Computed values

clean molybdenum (110) versus OH-terminated amorphous Ta2O5 (4.7 OH/nm²), initial uptake of MoCl5 after the inhibitor aniline (100 Pa; a layer with a one-molecule gap in each cell wherever it stays), partial pressure of the precursor: 10 Pa by transition-state theory on rev-vdW-DF2//r²SCAN+rVV10 (no better than guessing on published processes) (remark: this method missed its lab check on sticking probabilities; first steps on ideal surfaces, not a film's selectivity; one patch of a glass that a learned potential made; the slab has a lower form; this approach missed its lab check on selectivity; uptake on Mo(110) may be too high; uptake on Ta2O5 may be too low) => log10(R_Mo(110)/R_Ta2O5) for uptake at 400 °C 5.2, log10(R_Mo(110)/R_Ta2O5) for uptake at 550 °C 5.0